DFT results

* BaBePH(112̄0) (P3m1), t_film = 9.9 Å: r2SCAN+D4 electron affinity 2.09 eV
* AuCuSeS₃ (P2₁/m): PBEsol energy of formation -0.10 eV per atom
* A15 V₃Ni, Mo-for-vanadium substitution, on 1 of 24 sublattice sites: vdW-DF2 (remark: doubtful: it includes the strain energy of another functional's geometry) substitution energy 0.34 eV
* Mo3VSeTe7 (P3m1), As substituting for Te (site 6 of 7), 1 in 21: TM (remark: doubtful: it includes the strain energy of another functional's geometry) substitution energy 0.77 eV
* InAl₂BP₄ (R3m), Ga-for-Al substitution (site 1 of 2), on 1 of 8 sublattice sites: r2SCAN0+SOC calculated widest gap near the Fermi level 1.673 eV, calculated gap between filled and empty levels 1.673 eV
* ordered WS₀.₅Te₁.₅ (Pmn2₁), neutral W-site vacancy (next to 3 S and 3 Te), 24-site supercell: HSE06 calculated widest gap near the Fermi level 0.344 eV, calculated gap between filled and empty levels 0.344 eV
* ordered Cd₀.₂₅Hg₀.₇₅S₀.₂₅Te₀.₇₅ (Pmm2), Ga-for-Cd substitution, on 1 of 4 sublattice sites: PBEsol substitution energy 0.46 eV
* InGa₄AlP₄Sb₂ (Cm): PBEsol calculated band gap 0.00 eV
* AuCuGa2O4 (P-6m2), Pt substituting for Cu, 1 in 4: HSE06 substitution energy 1.31 eV
* NaAgN₂O₄ (Fdd2): HSE06 calculated band gap 3.70 eV
* Ta₄Cr₉ (R3̄m): r²SCAN lattice constant a 4.785 Å, lattice constant c 26.60 Å
* LaYIrGa (Amm2), (010) surface, 4.2 Å film: PET-OMat-S (machine-learned potential) surface energy 0.71 J/m²